Calculations on the reaction 3 Al(C2H5)3(g) + Ni(CH2CHCH2)2(g) → NiAl(s) + 2 Al(CH2CHCH2)(C2H5)2(g) + 5 C2H4(g) + 5/2 H2(g) with optB88-vdW//rev-vdW-DF2 (remark: this method missed its lab check, putting depositions too far uphill) yield an E_elec(products) − E_elec(reactants) of 2.27 eV, a Gibbs free energy change at 200 °C for gaseous reactants and products each at 1 bar of -1.69 eV, a Gibbs free energy change at 300 °C for gaseous reactants and products each at 1 bar of -2.38 eV and a Gibbs free energy change at 400 °C for gaseous reactants and products each at 1 bar of -3.07 eV.
Calculations on WCl5(g) + 5/3 NH3(g) → W(s) + 5/6 N2(g) + 5 HCl(g) with r²SCAN+rVV10//rev-vdW-DF2 (remark: this method missed its lab check, putting depositions too far uphill) yield an E_elec(products) − E_elec(reactants) of 2.41 eV, a Gibbs free energy change at 200 °C for gaseous reactants and products each at 1 bar of -0.01 eV, a Gibbs free energy change at 300 °C for gaseous reactants and products each at 1 bar of -0.40 eV and a Gibbs free energy change at 400 °C for gaseous reactants and products each at 1 bar of -0.81 eV.
With RPBE//rev-vdW-DF2, we obtain for the reaction Ru(tmm)(CO)3(g) + 11 H2O(g) → Ru(s) + 7 CO2(g) + 14 H2(g) (tmm: trimethylenemethane) (remark: this method missed its lab check, putting depositions too far uphill) an E_elec(products) − E_elec(reactants) of 3.33 eV, a Gibbs free energy change at 200 °C for gaseous reactants and products each at 1 bar of -3.52 eV, a Gibbs free energy change at 300 °C for gaseous reactants and products each at 1 bar of -4.44 eV and a Gibbs free energy change at 400 °C for gaseous reactants and products each at 1 bar of -5.40 eV.
With rev-vdW-DF2, we obtain for the reaction 7 Al(CH3CH(CH2)CH3)3(g) + RuF5(g) → RuAl2(s) + 5 Al(CH3CH(CH2)CH3)2F(g) + 11 CH3C(CH2)CH3(g) + 11/2 H2(g) (remark: this method missed its lab check, putting depositions too far uphill) an E_elec(products) − E_elec(reactants) of -5.87 eV, a Gibbs free energy change at 200 °C for gaseous reactants and products each at 1 bar of -17.11 eV, a Gibbs free energy change at 300 °C for gaseous reactants and products each at 1 bar of -19.13 eV and a Gibbs free energy change at 400 °C for gaseous reactants and products each at 1 bar of -21.15 eV.
Calculations on the reaction Cu(P(CH3)3)(acac)(g) + [AlI3]2(g) + 2 H2(g) → CuAl(s) + Al(acac)I2(g) + P(CH3)3(g) + 4 HI(g) (acac: acetylacetonate) with r²SCAN+rVV10//rev-vdW-DF2 (remark: this method missed its lab check, putting depositions too far uphill) yield an E_elec(products) − E_elec(reactants) of 1.80 eV, a Gibbs free energy change at 200 °C for gaseous reactants and products each at 1 bar of 0.32 eV, a Gibbs free energy change at 300 °C for gaseous reactants and products each at 1 bar of 0.05 eV and a Gibbs free energy change at 400 °C for gaseous reactants and products each at 1 bar of -0.21 eV.
With optB88-vdW//rev-vdW-DF2, we obtain for the reaction Rh(CH2CHCHCH2)Cp(g) + 1/2 CH3OH(g) → Rh(s) + CpH(g) + CH2CHCHCH2(g) + 1/2 HCHO(g) (remark: this method missed its lab check, putting depositions too far uphill) an E_elec(products) − E_elec(reactants) of 0.33 eV, a Gibbs free energy change at 200 °C for gaseous reactants and products each at 1 bar of -0.62 eV, a Gibbs free energy change at 300 °C for gaseous reactants and products each at 1 bar of -0.80 eV and a Gibbs free energy change at 400 °C for gaseous reactants and products each at 1 bar of -0.98 eV.
With r²SCAN+rVV10//rev-vdW-DF2, we obtain for the reaction 5 MoCl5(g) + 3 SiCl4(g) + 37/2 H2(g) → Mo5Si3(s) + 37 HCl(g) (remark: this method missed its lab check, putting depositions too far uphill) an E_elec(products) − E_elec(reactants) of 10.00 eV, a Gibbs free energy change at 200 °C for gaseous reactants and products each at 1 bar of 2.60 eV, a Gibbs free energy change at 300 °C for gaseous reactants and products each at 1 bar of 1.05 eV and a Gibbs free energy change at 400 °C for gaseous reactants and products each at 1 bar of -0.48 eV.
With optB88-vdW//rev-vdW-DF2, we obtain for the reaction Sc(acac)3(g) + SiH3Cl(g) → ScSi(s) + 9/4 CH3C(O)CHCCH2(g) + 15/4 CO(g) + 19/4 H2(g) + HCl(g) (acac: acetylacetonate) (remark: this method missed its lab check, putting depositions too far uphill) an E_elec(products) − E_elec(reactants) of 15.49 eV, a Gibbs free energy change at 200 °C for gaseous reactants and products each at 1 bar of 7.26 eV, a Gibbs free energy change at 300 °C for gaseous reactants and products each at 1 bar of 5.82 eV and a Gibbs free energy change at 400 °C for gaseous reactants and products each at 1 bar of 4.37 eV.
With RPBE//rev-vdW-DF2, we obtain for the reaction Mo(PF3)6(g) + 2 N2O(g) → Mo(s) + 2 POF3(g) + 4 PF3(g) + 2 N2(g) (remark: this method missed its lab check, putting depositions too far uphill) an E_elec(products) − E_elec(reactants) of -4.09 eV, a Gibbs free energy change at 200 °C for gaseous reactants and products each at 1 bar of -8.37 eV, a Gibbs free energy change at 300 °C for gaseous reactants and products each at 1 bar of -9.17 eV and a Gibbs free energy change at 400 °C for gaseous reactants and products each at 1 bar of -9.97 eV.
With RPBE//rev-vdW-DF2, we obtain for the reaction 7.17 W(s) + W(CO)6(g) → 0.1277 W17O47(s) + 6 WC(s) (remark: this method missed its lab check, putting depositions too far uphill) an E_elec(products) − E_elec(reactants) of -7.75 eV, a Gibbs free energy change at 200 °C for gaseous reactants and products each at 1 bar of -5.95 eV, a Gibbs free energy change at 300 °C for gaseous reactants and products each at 1 bar of -5.54 eV and a Gibbs free energy change at 400 °C for gaseous reactants and products each at 1 bar of -5.13 eV.
Calculations on the reaction ZrCpCl3(g) + 7/2 [AlI3]2(g) + 15/2 H2(g) → ZrAl3(s) + AlCp(g) + 3 AlClI2(g) + 15 HI(g) with optB88-vdW//rev-vdW-DF2 (remark: this method missed its lab check, putting depositions too far uphill) yield an E_elec(products) − E_elec(reactants) of 19.61 eV, a Gibbs free energy change at 200 °C for gaseous reactants and products each at 1 bar of 13.79 eV, a Gibbs free energy change at 300 °C for gaseous reactants and products each at 1 bar of 12.72 eV and a Gibbs free energy change at 400 °C for gaseous reactants and products each at 1 bar of 11.67 eV.
With optB88-vdW//rev-vdW-DF2, we obtain for the reaction 21/2 ZrSi2(s) + ZrCp2Cl2(g) → 11 ZrSi(s) + 10 SiC(s) + 1/2 ZrCl4(g) + 5 H2(g) (remark: this method missed its lab check, putting depositions too far uphill) an E_elec(products) − E_elec(reactants) of -5.26 eV, a Gibbs free energy change at 200 °C for gaseous reactants and products each at 1 bar of -8.13 eV, a Gibbs free energy change at 300 °C for gaseous reactants and products each at 1 bar of -8.50 eV and a Gibbs free energy change at 400 °C for gaseous reactants and products each at 1 bar of -8.87 eV.
Calculations on the reaction 2 MoCl4(g) + 8/3 NH3(g) → Mo2N(s) + 5/6 N2(g) + 8 HCl(g) with optB88-vdW//rev-vdW-DF2 (remark: this method missed its lab check, putting depositions too far uphill) yield an E_elec(products) − E_elec(reactants) of 2.53 eV, a Gibbs free energy change at 200 °C for gaseous reactants and products each at 1 bar of -0.52 eV, a Gibbs free energy change at 300 °C for gaseous reactants and products each at 1 bar of -0.99 eV and a Gibbs free energy change at 400 °C for gaseous reactants and products each at 1 bar of -1.47 eV.
With r²SCAN+rVV10//rev-vdW-DF2, we obtain for the reaction Ni(iPr-amd)2(g) + 2 SiH2I2(g) → NiSi2(s) + 2 CH3CH(CH3)NCHCH3(g) + 2 CH3CN(g) + C2H2(g) + 2 H2(g) + 4 HI(g) (iPr-amd: N,N'-diisopropylacetamidinate) (remark: this method missed its lab check, putting depositions too far uphill) an E_elec(products) − E_elec(reactants) of 7.36 eV, a Gibbs free energy change at 200 °C for gaseous reactants and products each at 1 bar of 0.66 eV, a Gibbs free energy change at 300 °C for gaseous reactants and products each at 1 bar of -0.52 eV and a Gibbs free energy change at 400 °C for gaseous reactants and products each at 1 bar of -1.71 eV.
With rev-vdW-DF2, we obtain for the reaction TiCl4(g) + 8 SiH2I2(g) → TiSi2(s) + 4 SiI4(g) + 2 SiCl2(g) + 8 H2(g) (remark: this method missed its lab check, putting depositions too far uphill) an E_elec(products) − E_elec(reactants) of 2.34 eV, a Gibbs free energy change at 200 °C for gaseous reactants and products each at 1 bar of -0.08 eV, a Gibbs free energy change at 300 °C for gaseous reactants and products each at 1 bar of -0.52 eV and a Gibbs free energy change at 400 °C for gaseous reactants and products each at 1 bar of -0.97 eV.
Calculations on the reaction 1/2 [Cu(iPr-amd)]2(g) + 1/2 Al(CH3)3(g) → Cu(s) + 1/2 Al(iPr-amd)(CH3)2(g) + 1/2 HiPr-amd(g) + 1/4 C2H4(g) (HiPr-amd: N,N'-diisopropylacetamidine, iPr-amd: N,N'-diisopropylacetamidinate) with r²SCAN+rVV10//rev-vdW-DF2 (remark: this method missed its lab check, putting depositions too far uphill) yield an E_elec(products) − E_elec(reactants) of -1.24 eV, a Gibbs free energy change at 200 °C for gaseous reactants and products each at 1 bar of -1.43 eV, a Gibbs free energy change at 300 °C for gaseous reactants and products each at 1 bar of -1.48 eV and a Gibbs free energy change at 400 °C for gaseous reactants and products each at 1 bar of -1.52 eV.
With optB88-vdW//rev-vdW-DF2, we obtain for 2 Zr(N(CH3)2)4(g) + 3 Al(CH3)3(g) → Zr2Al3(s) + 8 CH3NCH2(g) + 4 H2(g) + 9 CH3(g) (remark: this method missed its lab check, putting depositions too far uphill) an E_elec(products) − E_elec(reactants) of 26.96 eV, a Gibbs free energy change at 200 °C for gaseous reactants and products each at 1 bar of 14.61 eV, a Gibbs free energy change at 300 °C for gaseous reactants and products each at 1 bar of 12.47 eV and a Gibbs free energy change at 400 °C for gaseous reactants and products each at 1 bar of 10.33 eV.
With r²SCAN+rVV10//rev-vdW-DF2, we obtain for the reaction of MoF6(g) with 7/2 SiH2I2(g) to give MoSi2(s), 3/2 SiF4(g) and 7 HI(g) (remark: this method missed its lab check, putting depositions too far uphill) an E_elec(products) − E_elec(reactants) of -3.69 eV, a Gibbs free energy change at 200 °C for gaseous reactants and products each at 1 bar of -6.09 eV, a Gibbs free energy change at 300 °C for gaseous reactants and products each at 1 bar of -6.53 eV and a Gibbs free energy change at 400 °C for gaseous reactants and products each at 1 bar of -6.97 eV.
With rev-vdW-DF2, we obtain for the reaction 22 TiSi(s) + Ti(C6H6)2(g) → 11 TiSi2(s) + 12 TiC(s) + 6 H2(g) (remark: this method missed its lab check, putting depositions too far uphill) an E_elec(products) − E_elec(reactants) of -7.41 eV, a Gibbs free energy change at 200 °C for gaseous reactants and products each at 1 bar of -11.70 eV, a Gibbs free energy change at 300 °C for gaseous reactants and products each at 1 bar of -12.28 eV and a Gibbs free energy change at 400 °C for gaseous reactants and products each at 1 bar of -12.86 eV.
Calculations on the reaction Ni(Me-amd)2(g) + 3/5 Si2H6(g) → Ni(s) + 6/5 [CH3][N]1[SiH]2[N]([CH3])[C]12[CH3](g) + 4/5 C2H6(g) + 8/5 CH2NH(g) (Me-amd: N,N'-dimethylacetamidinate) with RPBE//rev-vdW-DF2 (remark: this method missed its lab check, putting depositions too far uphill) yield an E_elec(products) − E_elec(reactants) of -0.02 eV, a Gibbs free energy change at 200 °C for gaseous reactants and products each at 1 bar of -1.51 eV, a Gibbs free energy change at 300 °C for gaseous reactants and products each at 1 bar of -1.83 eV and a Gibbs free energy change at 400 °C for gaseous reactants and products each at 1 bar of -2.14 eV.
With r²SCAN+rVV10//rev-vdW-DF2, we obtain for 5 Ti(CH3)Cl3(g) + 3 SiCl4(g) + 16 H2(g) → Ti5Si3(s) + 5 CH4(g) + 27 HCl(g) (remark: this method missed its lab check, putting depositions too far uphill) an E_elec(products) − E_elec(reactants) of 18.56 eV, a Gibbs free energy change at 200 °C for gaseous reactants and products each at 1 bar of 13.95 eV, a Gibbs free energy change at 300 °C for gaseous reactants and products each at 1 bar of 12.88 eV and a Gibbs free energy change at 400 °C for gaseous reactants and products each at 1 bar of 11.83 eV.
Calculations on the reaction CoCp2(g) + CH3CH2OH(g) → Co(s) + 2 CpH(g) + CH3CHO(g) with RPBE//rev-vdW-DF2 (remark: this method missed its lab check, putting depositions too far uphill) yield an E_elec(products) − E_elec(reactants) of 0.22 eV, a Gibbs free energy change at 200 °C for gaseous reactants and products each at 1 bar of -0.68 eV, a Gibbs free energy change at 300 °C for gaseous reactants and products each at 1 bar of -0.84 eV and a Gibbs free energy change at 400 °C for gaseous reactants and products each at 1 bar of -1.00 eV.
With optB88-vdW//rev-vdW-DF2, we obtain for the reaction Ti(N(CH3)2)3Cp(g) + 6 H2(g) → Ti(s) + 3 HCN(g) + 8 CH4(g) (remark: this method missed its lab check, putting depositions too far uphill) an E_elec(products) − E_elec(reactants) of 0.24 eV, a Gibbs free energy change at 200 °C for gaseous reactants and products each at 1 bar of -2.77 eV, a Gibbs free energy change at 300 °C for gaseous reactants and products each at 1 bar of -3.48 eV and a Gibbs free energy change at 400 °C for gaseous reactants and products each at 1 bar of -4.15 eV.
With RPBE//rev-vdW-DF2, we obtain for the reaction 9 Ni2Al3(s) + Ni(PF3)4(g) → 4 AlF3(s) + 19 NiAl(s) + 4 AlP(s) (remark: this method missed its lab check, putting depositions too far uphill) an E_elec(products) − E_elec(reactants) of -17.87 eV, a Gibbs free energy change at 200 °C for gaseous reactants and products each at 1 bar of -16.60 eV, a Gibbs free energy change at 300 °C for gaseous reactants and products each at 1 bar of -16.34 eV and a Gibbs free energy change at 400 °C for gaseous reactants and products each at 1 bar of -16.07 eV.
Calculations on the reaction Ru(CO)5(g) + Al(CH3)3(g) → RuAl(s) + 3/2 C2H6(g) + 5 CO(g) with rev-vdW-DF2 (remark: this method missed its lab check, putting depositions too far uphill) yield an E_elec(products) − E_elec(reactants) of 1.22 eV, a Gibbs free energy change at 200 °C for gaseous reactants and products each at 1 bar of -1.52 eV, a Gibbs free energy change at 300 °C for gaseous reactants and products each at 1 bar of -2.06 eV and a Gibbs free energy change at 400 °C for gaseous reactants and products each at 1 bar of -2.59 eV.
With r²SCAN+rVV10//rev-vdW-DF2, we obtain for the reaction NiCp2(g) + SiH2I2(g) → NiSi(s) + 2 CpH(g) + I2(g) (remark: this method missed its lab check, putting depositions too far uphill) an E_elec(products) − E_elec(reactants) of -0.19 eV, a Gibbs free energy change at 200 °C for gaseous reactants and products each at 1 bar of -0.66 eV, a Gibbs free energy change at 300 °C for gaseous reactants and products each at 1 bar of -0.77 eV and a Gibbs free energy change at 400 °C for gaseous reactants and products each at 1 bar of -0.88 eV.
With r²SCAN+rVV10//rev-vdW-DF2, we obtain for the reaction ScCp2Cl(g) + 5 Al(CH3)3(g) + 1/2 H2(g) → Al3Sc(s) + AlCp(g) + AlCl(g) + CpH(g) + 15 CH3(g) (remark: this method missed its lab check, putting depositions too far uphill) an E_elec(products) − E_elec(reactants) of 28.75 eV, a Gibbs free energy change at 200 °C for gaseous reactants and products each at 1 bar of 20.11 eV, a Gibbs free energy change at 300 °C for gaseous reactants and products each at 1 bar of 18.58 eV and a Gibbs free energy change at 400 °C for gaseous reactants and products each at 1 bar of 17.08 eV.
With RPBE//rev-vdW-DF2, we obtain for the reaction Ti(N(CH3)2)4(g) + 1/2 Si2H6(g) → TiSi(s) + 4 CH3NCH2(g) + 7/2 H2(g) (remark: this method missed its lab check, putting depositions too far uphill) an E_elec(products) − E_elec(reactants) of 4.00 eV, a Gibbs free energy change at 200 °C for gaseous reactants and products each at 1 bar of -0.53 eV, a Gibbs free energy change at 300 °C for gaseous reactants and products each at 1 bar of -1.33 eV and a Gibbs free energy change at 400 °C for gaseous reactants and products each at 1 bar of -2.12 eV.
Calculations on the reaction 3 Ni(Me-amd)2(g) + SiHCl3(g) → Ni3Si(s) + 6 CH3NCCH2(g) + 6 HCN(g) + 8 H2(g) + 3 HCl(g) (Me-amd: N,N'-dimethylacetamidinate) with r²SCAN+rVV10//rev-vdW-DF2 (remark: this method missed its lab check, putting depositions too far uphill) yield an E_elec(products) − E_elec(reactants) of 21.17 eV, a Gibbs free energy change at 200 °C for gaseous reactants and products each at 1 bar of 5.13 eV, a Gibbs free energy change at 300 °C for gaseous reactants and products each at 1 bar of 2.37 eV and a Gibbs free energy change at 400 °C for gaseous reactants and products each at 1 bar of -0.41 eV.
With r²SCAN+rVV10//rev-vdW-DF2, we obtain for the reaction 3 MoBr4(g) + SiHCl3(g) + 11/2 H2(g) → Mo3Si(s) + 3/2 Br2(g) + 9 HBr(g) + 3 HCl(g) (remark: this method missed its lab check, putting depositions too far uphill) an E_elec(products) − E_elec(reactants) of 6.24 eV, a Gibbs free energy change at 200 °C for gaseous reactants and products each at 1 bar of 3.77 eV, a Gibbs free energy change at 300 °C for gaseous reactants and products each at 1 bar of 3.28 eV and a Gibbs free energy change at 400 °C for gaseous reactants and products each at 1 bar of 2.81 eV.
Calculations on the reaction 5 TaF5(g) + 10.16 SiHCl3(g) + 11.97 H2(g) → Ta5Si3(s) + 60/17 SiF4(g) + 3.627 SiHF3(g) + 518/17 HCl(g) with rev-vdW-DF2 (remark: this method missed its lab check, putting depositions too far uphill) yield an E_elec(products) − E_elec(reactants) of 13.43 eV, a Gibbs free energy change at 200 °C for gaseous reactants and products each at 1 bar of 7.06 eV, a Gibbs free energy change at 300 °C for gaseous reactants and products each at 1 bar of 5.71 eV and a Gibbs free energy change at 400 °C for gaseous reactants and products each at 1 bar of 4.38 eV.
With rev-vdW-DF2, we obtain for the reaction 3 Ni(s) + SiH4(g) → Ni3Si(s) + 2 H2(g) (remark: not checked against measurements) an E_elec(products) − E_elec(reactants) of -2.02 eV, a Gibbs free energy change at 200 °C for gaseous reactants and products each at 1 bar of -2.55 eV, a Gibbs free energy change at 300 °C for gaseous reactants and products each at 1 bar of -2.65 eV and a Gibbs free energy change at 400 °C for gaseous reactants and products each at 1 bar of -2.76 eV.